Calculated properties

[r2SCAN] Ga2Al2P3As (P3m1): energy of formation = -0.6 eV/atom
[WC] Ti3HfAl2C2 (P3m1, no. 156): energy of formation = -0.8 eV/atom
[N12] NiFe2ZnN (P4/mmm): energy of formation = -0.2 eV/atom
[r2SCAN+SOC] RbK2ScBr6 (R3, no. 146): energy of formation = -2.1 eV/atom
[LDA] lithium indium disulfide (LiInS2) (P3m1, no. 156): energy of formation = -1.0 eV/atom
[SevenNet-0 (machine-learned potential)] TiMo2 (Cmcm, no. 63): energy of formation = -0.3 eV/atom
[r2SCAN] In7N2P5 (R3m, no. 160): energy of formation = -0.2 eV/atom
[SevenNet-0 (machine-learned potential)] Cd2MgHg2ZnS6 (Cm, no. 8): energy of formation = -0.6 eV/atom
[PET-OMat-S (machine-learned potential)] InAl4AsPSb3 (Cm, no. 8): energy of formation = -0.2 eV/atom
[PET-OMat-S (machine-learned potential)] K2Be2PAs (P-6m2): energy of formation = -0.4 eV/atom
[BEEF-vdW] CrFeCoSi (F-43m, no. 216): energy of formation = -0.3 eV/atom
[r2SCAN] Cs3KS2 (P-4m2): energy of formation = -1.2 eV/atom
[optPBE-vdW] In4Se3S3 (Cm): energy of formation = -0.6 eV/atom
[LDA] chalcopyrite CuGaSe2 (I-42d): energy of formation = -0.4 eV/atom; vs experimental value: formation enthalpy = -316.6 kJ/mol, or -0.8203 eV/atom
[r2SCAN+D3(BJ)] In3BN2P2 (P3m1, no. 156): energy of formation = -0.1 eV/atom
[PBEsol] ZnAlB4 (P6/mmm, no. 191): energy of formation = 0.1 eV/atom